DFT results

monoclinic HfTa2Se6 (C2/m) by r2SCAN => electronic DOS in a window of about ±0.2 eV centered on the Fermi energy 0.482 states/eV per atom